Q: What does DFT-r2SCAN give for Si on Hf's site next to interstitial O in monoclinic HfO2 [P21/c] (charge -2, at a 3-fold site of O, C1 symmetry, local vibrational mode: the highest of 3, mainly a stretch of O-Si) (remark: its lab check passed, but had no case like this)?
A: The mode frequency (harmonic) is 972 cm^-1, the harmonic frequency with the defect's ²⁸Si replaced by ³⁰Si is 967 cm^-1 and the harmonic LVM frequency with one ¹⁶O located 1.64 Å from the defect Si replaced by ¹⁸O is 938 cm^-1.

Q: What does rev-vdW-DF2 give for the band of the rock of CH3 bonded to C (mixed with the C-C stretch of CH3 bonded to C; one mode per cell) at the reacting site after the step EtSH → SEt* + H* (EtSH dissociates at a bond to H) on clean Cu(111) surface (0.9 nm² cell) (remark: such values missed their lab check in r2SCAN+rVV10; the product may have lower forms)?
A: The harmonic normal-mode frequency is 948 cm^-1.